{"formula": "Ca3MgPd8", "sg": "R3m", "case": "Hf substituting for Ca (next to 3 Ca, 1 Mg and 12 Pd), 1 in 12", "xc": "LDA", "remark": "doubtful: it includes the strain energy of another functional's geometry", "energy of substitution [eV]": 0.74}
{"formula": "YF₃", "sg": "P3̄c1", "case": "(0001) slab, t_film = 6.9 Å", "xc": "PBEsol", "E_surf [J/m²]": 0.53}
{"formula": "Ir₃Nb", "sg": "Pm3̄m", "case": "Li_Nb, on 1 of 8 sublattice sites", "xc": "r2SCAN", "D(E) averaged from about 0.4 eV below to about 0.4 eV above EF [states/eV per atom]": 0.522}
{"formula": "InPd₃", "sg": "Pm3̄m", "case": "Sr_In, on 1 of 8 sublattice sites", "xc": "r2SCAN", "D(E) averaged from about 0.4 eV below to about 0.4 eV above EF [states/eV per atom]": 0.688}
{"formula": "IrB3", "sg": "P63/mmc", "case": "(11-20) surface, 4.4 Å film", "xc": "HSE06", "remark": "doubtful: it includes the strain energy of another functional's geometry", "E_surf [J/m²]": 2.16}
{"formula": "Mo₈Ta₃", "sg": "C2/m", "case": "(001) slab, t_film = 11.9 Å", "xc": "r2SCAN", "D(E) averaged from about 0.2 eV below to about 0.2 eV above EF [states/eV per atom]": 0.729}
{"formula": "In₂Ag₆Ni₃", "sg": "C2/m", "xc": "HSEsol", "computed band gap [eV]": 0.00}
{"formula": "L12 Fe3Ga", "sg": "Pm-3m", "case": "Zr substituting for Ga, 1 in 8", "xc": "r2SCAN", "D(E) averaged from about 0.4 eV below to about 0.4 eV above EF [states/eV per atom]": 0.505, "spin polarization P close to the Fermi level [%]": -48.83, "net spin magnetization integrated over the cell [μB]": 56.36, "maximum local spin moment [μB]": 2.514}
{"formula": "Ta₂CSeTe", "sg": "P3m1", "xc": "r2SCAN+D3(BJ)", "a-axis lattice constant [Å]": 3.363, "unit cell dimension c [Å]": 9.331}
{"formula": "Al₄GaY₅", "sg": "P4/mmm", "case": "(110) slab, t_film = 7.5 Å", "xc": "HSE12s", "remark": "doubtful: it includes the strain energy of another functional's geometry", "E_surf [J/m²]": 1.20}
{"formula": "NaSbS₂", "case": "thin film exposing the (001) face, ~11 Å thick, outermost Na replaced by Ag", "xc": "BEEF-vdW", "EA [eV]": 4.84}
{"formula": "Bi₄Ag₃YBa₂", "sg": "P4̄m2", "case": "neutral Va_Ag (5-fold site), 30 atoms/cell", "xc": "r2SCAN", "average outward breathing displacement of the defect's nearest neighbours [Å]": -0.120, "displacement d_max of the most displaced host atom [Å]": 0.158}
{"formula": "Al₂GaInO₆", "sg": "C2/c", "case": "(001) slab, t_film = 10.4 Å", "xc": "PBEsol", "EA [eV]": 5.34}
{"formula": "Cu₂Ag₃", "sg": "R3̄m", "xc": "LDA", "remark": "doubtful: it includes the strain energy of another functional's geometry", "enthalpy of formation [eV per atom]": 0.13}
{"formula": "FeMnScB₂", "sg": "I4̄m2", "case": "neutral Va_B, 25 atoms/cell", "xc": "PBEsol+DMFT", "largest lasting magnetic moment of any d shell in the paramagnetic regime [μB]": 1.428, "max. d-shell μ_inst [μB]": 2.361}
{"formula": "InBa", "sg": "Cmcm", "xc": "PET-MAD-S 1.6 (machine-learned potential)", "enthalpy of formation [eV per atom]": -0.61}
{"formula": "As₂O₃", "case": "Ge_As (site 2 of 2) in a sheet, on 1 of 8 sublattice sites", "xc": "HISS", "computed electronic gap between occupied and empty levels [eV]": 2.859, "net spin magnetization integrated over the cell [μB]": 1, "maximum local spin moment [μB]": 0.160}
{"formula": "SnGa₃Ag₁₂", "sg": "P4/mmm", "case": "Li_Ga (site 2 of 2), on 1 of 6 sublattice sites", "xc": "r2SCAN", "energy of substitution [eV]": -0.70}
{"formula": "Zr₂HfSe₃Te₃", "sg": "P3m1", "case": "S_Te (site 3 of 3), on 1 of 12 sublattice sites", "xc": "r2SCAN+D3(BJ)", "D(E) averaged from about 0.4 eV below to about 0.4 eV above EF [states/eV per atom]": 0.189}
{"formula": "La₂GeS₅", "sg": "Pbam", "case": "(100) slab, t_film = 7.7 Å", "xc": "r2SCAN+rVV10", "EA [eV]": 5.40}
{"formula": "paratellurite (TeO₂)", "case": "Ru_Te, on 1 of 8 sublattice sites", "xc": "HSE06", "energy of substitution [eV]": 1.35}
{"formula": "Sc2TeSe", "sg": "P63/mmc", "xc": "OFR2", "D(E) averaged from about 0.4 eV below to about 0.4 eV above EF [states/eV per atom]": 0.484}
{"formula": "WScN₃", "sg": "P2₁/m", "case": "(001) slab, t_film = 15.0 Å", "xc": "PBEsol", "computed direct band gap [eV]": 1.782}
{"formula": "beta-Cu₄Ti", "case": "(100) slab, t_film = 6.7 Å", "xc": "LDA", "D(E) averaged from about 0.4 eV below to about 0.4 eV above EF [states/eV per atom]": 0.687}
{"formula": "HfTiGe", "sg": "P31m", "case": "neutral Ge vacancy (next to 6 Hf and 3 Ti), 27-atom cell, from the pure elements", "xc": "r2SCAN+SOC", "defect formation energy [eV]": 4.37}
{"formula": "Bi₅HfLa₃", "sg": "P6₃/mcm", "case": "Pb_Bi (7-fold site), 10% Pb substitution", "xc": "PBEsol", "D(E) averaged from about 0.4 eV below to about 0.4 eV above EF [states/eV per atom]": 0.407}
{"formula": "Ag₆Nb₂Ta", "sg": "R3̄m", "xc": "r2SCAN", "D_calc [g/cm3]": 10.94, "mean nearest-neighbour distance [Å]": 2.693, "a-axis lattice constant [Å]": 8.111, "unit cell dimension c [Å]": 8.103, "mean separation ⟨d⟩ between niobium and its 14 closest neighbors [Å]": 2.976, "mean separation ⟨d⟩ between tantalum and its 14 closest neighbors [Å]": 2.977}
{"formula": "Y₄SbAsSe₂", "sg": "P2/m", "case": "neutral Va_Y (next to 2 As, 1 Sb and 3 Se), 32 atoms/cell", "xc": "PBEsol", "D(E) averaged from about 0.4 eV below to about 0.4 eV above EF [states/eV per atom]": 0.286}
{"formula": "BiZnCu", "sg": "F4̄3m", "case": "(110) slab, t_film = 4.4 Å", "xc": "HSE06", "remark": "doubtful: it includes the strain energy of another functional's geometry", "E_surf [J/m²]": 0.24}
{"formula": "MgHfPt2Bi2", "sg": "I-42d", "case": "(110) surface, 6.8 Å film", "xc": "r2SCAN", "remark": "doubtful: it includes the strain energy of another functional's geometry", "E_surf [J/m²]": 1.10}
{"formula": "ZrNH", "sg": "P4/nmm", "xc": "LAK", "median photon energy hν for optical transitions [eV]": 5.858}
{"formula": "Y₃Sb₂Se", "sg": "P3̄m1", "case": "P_Se, on 1 of 4 sublattice sites", "xc": "r2SCAN+SOC", "remark": "doubtful: it includes the strain energy of another functional's geometry", "energy of substitution [eV]": 0.23}